DFT results

r2SCAN gives an O atom (bonded to 1 In, 1 Ga and 1 Zn; 3.60 Å from the defect) at an O vacancy holding one H (charge +1; as H on metal; the missing O was bonded to 2 In and 1 Zn; nearest metals In at 2.1 Å, Zn at 2.5 Å, In at 2.6 Å, Zn at 2.9 Å and Zn at 3.7 Å) in InGaZnO$_4$ in a low-density amorphous state at 4.75 g/cm³ (remark: such values missed their lab check; a learned potential made the glass) a quadrupole coupling C_Q of ¹⁷O of 5.84 MHz and a field-gradient asymmetry η of 0.24.